We ran r2SCAN+rVV10 on Al(CH3)2Cl/Co(0001) (clean surface) (adsorbed without dissociation, 1.19/nm²) (remark: partly dissociated, with a bond stretched by over 18%; at best metastable, as a reacted form is lower in r2SCAN+rVV10) and found that its adsorbate charge state from Bader charge analysis (net charge, electron gain negative) is 0.15 e, its adsorption-induced work function change is -0.61 eV and its adsorbate magnetic moment, Hirshfeld spin analysis, magnitude is 0.09 μ_B.

When the reaction Si-CH3 + H2 → Si-H + CH4 of one molecule with one Si-CH3 bond in organosilicate glass (SiCOH) with CH3/Si = 1/3 (Si30C10O55H30 model) (at one 1.83 Å bond picked for a low product, with the attacked Si bonded to 3 O and 1 C, and the leaving C to 3 H and 1 Si at angles of 110°, 111° and 112° to the bond, at the transition state) is calculated with r2SCAN+rVV10 (remark: the glass is a bond-switching model; other bonds change too), the ν_imag (rest of the glass frozen) is 1362 cm^-1, the Si–C distance for the scissile bond (attacked to departing atom) is 2.13 Å, the Si(attacked)–H(attacking, from the molecule) distance is 1.68 Å, the distance between the molecule's attacking and transferred hydrogen atoms is 1.10 Å and the C(leaving)–H(transferred) distance is 1.40 Å.

When a free-standing (0001) film of 4 cation layers cut from wurtzite (P63mc) GaN (2×2 cell, with 3 × (F⁻ added on the positive face and H⁺ added on the negative face) per 35 Å² cell) is calculated with one-shot HSE06 on r2SCAN+rVV10 orbitals and geometries (remark: this method missed its lab check; sensitive to the arrangement of H; the k-mesh can miss a band edge), the ionization energy from the bulk VBM at the positive polar surface is 8.11 eV and the ionization energy (IE) from the bulk VBM at the face with negative polarization charge is 4.90 eV.

We ran r2SCAN (VASP) on Ru on Al's site at the coherent twin boundary on (111) in Al (space group Fm-3m) and found that its relaxation volume far from the fault is -7.2 Å^3.

We ran ωB97X-D3(BJ) on gaseous IrCp(OH2)⁺ (doublet, cation of: aqua(cyclopentadienyl)iridium) and found that its min. Ir-C distance (centre to ligand) is 2.087 Å, its max. central atom-ligand distance d(Ir-C) is 2.254 Å, its iridium–oxygen distance is 2.110 Å and its θ(Cp-Ir-O) is 150 degrees.

When an I atom (bonded to 2 Ni and Al of the surface) of reacted HI (split into I (on Al and Ni) and H (on Ni)) on clean NiAl(110) surface (at a coverage of 1.08/nm²) is calculated with r2SCAN+rVV10 (remark: other products may be lower), the I(adsorbate)-Ni(surface) bond distance is 2.66 Å, the I(adsorbate)-Al(surface) bond distance is 2.89 Å and the vertical position with respect to the top non-H surface atom prior to adsorption is 2.1 Å.

We ran rev-vdW-DF2 on the band of the C-C stretch of CH bonded to two C and Hf (2 modes per cell) at the reacting site after the step O-H* + HfCp(NMe2)3 → O-Hf(C5H5)(NMe2)2* + HNMe2 on α-cristobalite SiO2(101) slab bearing 4.9 single silanols (≡Si-OH) per square nanometer of surface (cell area 1.6 nm²) (remark: the product may have lower forms) and found that its mean internuclear distance r of the bonds taking part in the stretch is 1.421 Å.

When one impact of a neutral 25 eV Ar atom on free sheet of graphene (incident along the normal, on a line that passes 1.10 Å from C at the top and 1.11 Å from C at the top, slab at 0 K) is calculated with r2SCAN molecular dynamics (remark: not checked against measurements; one trajectory, not a mean), the final count N_broken of broken slab bonds is 0.00.